First-principles data

crystal, space group, method, result
As2O13V4, #1, r2SCAN, stiffness matrix element C44 70.5 GPa; stiffness matrix element C55 65.0 GPa; stiffness matrix element C66 81.9 GPa; stiffness matrix element C14 2.7 GPa; stiffness matrix element C15 4.5 GPa; stiffness matrix element C16 -21.6 GPa
BaCoRhGe2, I-4m2, r2SCAN, atomic volume 20.6 Å3/atom